| Compound | Space group | System | Method | Remark | Result | observed |
|---|---|---|---|---|---|---|
| CuO(101) slab | P4₂/mmc, no. 131 | film thickness 7.7 Å | DFT-PBEsol | doubtful: it includes the strain energy of another functional's geometry | E_surf 1.11 J m⁻² | - |
| Zn₃S₂Se(112̄0) slab | P3m1, no. 156 | film thickness 5.8 Å | DFT-PBEsol | - | CBM depth below vacuum 3.72 eV | - |
| CaFe₂PAs | I4mm, no. 107 | v_P⁰ center, 25-atom simulation cell, with respect to the elemental phases | SevenNet-0 (machine-learned potential) | - | formation energy E_f 3.40 eV | - |
| Ta₂NbC₃(101̄0) slab | P3̄m1, no. 164 | film thickness 8.2 Å | DFT-r2SCAN | - | density of states within about 0.2 eV of the Fermi energy 0.312 states/eV per atom | - |
| H₂NiO₂ | P3̄m1, no. 164 | - | r²SCAN+rVV10 | - | effective mass of electrons 1.56 m0 | - |
| Ta₄Co₈AlAg₃ | I4/mmm, no. 139 | - | PET-OMat-S (machine-learned potential) | - | cell volume per atom 13.5 Å3/atom | - |
| HfZrN₂ | P6̄m2, no. 187 | - | DFT-PBEsol | - | lowest Γ-point phonon frequency excluding acoustic modes (imaginary reported as negative) 162.5 cm⁻¹ | - |
| Ge6SeTe5 | Cm | - | DFT-r2SCAN | - | unit-cell edge length a 7.743 angstrom; length of lattice vector b 4.149 angstrom; c-axis lattice parameter 20.42 angstrom | - |
| Ti₃CN₂ | Cmmm, no. 65 | - | DFT-PBEsol | - | density of states within about 0.4 eV of the Fermi energy 0.340 states/eV per atom | - |
| Mo2S3Se | P21/m | sheet, 1 layer | PET-MAD-S 1.6+D3(BJ) (machine-learned potential) | - | cleavage energy 0.44 J m⁻² | - |
| Hg₄ZnS₅ | R3m, no. 160 | - | MACE-MPA-0 (machine-learned potential) | - | formation energy -0.25 eV atom⁻¹ | - |
| Mo | Im-3m | neutral Mo vacancy, 32-atom cell | DFT-r2SCAN | - | mean radial displacement of the defect's first coordination shell (positive outward) -0.010 angstrom; largest displacement of a host atom 0.031 angstrom | - |
| Ni₂Cu₃ | C2/m, no. 12 | - | SevenNet-l3i5 (machine-learned potential) | - | cell volume per atom 11.3 Å3/atom | - |
| Sn₆C₅Ge | P3m1, no. 156 | - | RPBE | - | density of states within about 0.4 eV of the Fermi energy 0.190 states/eV per atom | - |
| TaWMo(110) slab | I4mm, no. 107 | film thickness 4.5 Å | DFT-PBE | - | workfunction 4.16 eV | - |
| rocksalt CsI(110) slab | - | film thickness 11.1 Å | DFT-PBE | - | E_vac − E_VBM 5.15 eV | CsI (Pm-3m): ionisation energy = 6.4 eV (photoemission threshold) |
| SnGe₂S₂O₄ | P1, no. 1 | - | DFT-PBEsol | - | cell volume per atom 17.5 Å3/atom | - |
| WMo₃N₄ | P6̄m2, no. 187 | C_N center (next to 3 Mo and 3 W), 1 of 16 replaced | DFT-PBEsol | - | ΔE_sub 0.47 eV | - |
| InAlS3 | R3c | (11-20) surface, 9.4 Å film | SevenNet-0 (machine-learned potential) | - | E_surf 0.24 J m⁻² | - |
| TaMoS₂Se₂ | P6̄m2, no. 187 | v_Se⁰ center, 24-atom simulation cell, with respect to the elemental phases | PET-OMAD-S (machine-learned potential) | doubtful: it includes the strain energy of another functional's geometry | formation energy E_f 3.28 eV | - |
| CdZnCl4 | C2/m | - | PBEsol+D3(BJ) | - | bulk modulus 33 GPa | - |
| CoAl | R3̄m, no. 166 | Ru_Co center, 1 of 16 replaced | optB88-vdW | doubtful | total spin magnetic moment of the cell 5.929 μB | - |
| BaSrPI | R3m | (11-20) surface, 6.9 Å film | DFT-PBEsol | - | E_vac − E_VBM 3.08 eV | - |
| Mg₂SnSiO₆ | R3, no. 146 | - | DFT-PBEsol | - | calculated electronic band gap 3.51 eV | - |